First-principles data

tetragonal Y5Rh4Ge10 (#127) | r2SCAN | elastic modulus c11 207 GPa | elastic modulus c12 66.9 GPa | elastic modulus c13 74.1 GPa | elastic modulus c33 199 GPa | elastic modulus c44 45.0 GPa | elastic modulus c66 62.7 GPa
orthorhombic CaCuSi (#44) | r2SCAN | N(EF) 0.33 per eV per atom
kieserite-type MgSeO4·H2O | r2SCAN | elastic modulus c11 118 GPa | elastic modulus c12 51.0 GPa | elastic modulus c13 26.8 GPa | elastic modulus c22 85.0 GPa | elastic modulus c23 25.5 GPa | elastic modulus c33 79.4 GPa
RbMn3AlO8 (Cm) | r2SCAN+U shifted to the HSE06 gap | refractive index at 589 nm in a direction 58° from the a axis 2.37 | refractive index at 13° from [001] at a wavelength of 589 nm 2.46 | refractive index nb at 589 nm 2.54